trigonal Mn2NiS2Se in P3m1, trigonal, biaxial ε_∥ = +2%, (11-20) plane by revPBE (remark: doubtful) → density of states within about 0.2 eV of the Fermi level 0.425 states/eV per atom, spin polarisation near the Fermi level 36.48 %, largest spin moment on one atom 4.034 μB
tetragonal MgSnO2 in P4mm, tetragonal by PBE+D3(BJ) → energy of formation -1.81 eV per atom
tetragonal Pb2TiNbO6 in P4/mmm, tetragonal by PBE → volume 13.1 Å³ per atom
Zr3C2 in P63/mmc by vdW-DF-C09 → density of states within about 0.2 eV of the Fermi level 0.258 states/eV per atom
rhombohedral WO2 (tungsten(IV) oxide) in R3m, rhombohedral by PBE+D3(BJ) → density 10.33 g/cm³, mean distance to the nearest neighbour 2.051 Å, lattice constant a 2.831 Å, lattice constant c 15.00 Å, shortest distance from W to another atom 2.051 Å [measured: WO2 (monoclinic, P21/c): density = 10.8 g/cm³ (298 K)]
monoclinic Mg6ZnO7 in C2/m, monoclinic, biaxial ε_∥ = +0.5%, (100) plane by PBEsol → longest distance from Zn to its first shell of neighbours 2.140 Å, strain normal to the (100) plane -0.227 %
CrPCl, two-dimensional (2D) nanosheet by r2SCAN → net moment 0.67 μB per atom
cubic ordered Sn0.5Ge0.5 in Fm-3m, cubic by PW91 → volume 24.5 Å³ per atom